Computed values

At the r2SCAN+rVV10 level, perovskite SrTiO3:Ca (4 Ca_Sr per 8 f.u.) ((001) layer, ε_biaxial = -1%, one quasi-random configuration, SG Pm, pseudocubic setting with a ≤ b) (remark: this method missed its lab check; the perovskite cell's tilts and polarity may come from its cation order; for one orientation of the dopants; the cell is polar, so this may be a frozen ferroelectric's response; r2SCAN+rVV10 missed a lab check of how strain shifts anatase's soft mode; omits the quantum motion that keeps real SrTiO3 non-polar) shows a soft-mode frequency along a of 96 cm-1, a soft-mode frequency along b of 43 cm-1, a soft-mode frequency along c of 113 cm-1, a soft-mode share of the ionic permittivity along a of 0.35, a soft-mode share of the ionic permittivity along b of 0.24 and a soft-mode share of the ionic permittivity along c of 0.24.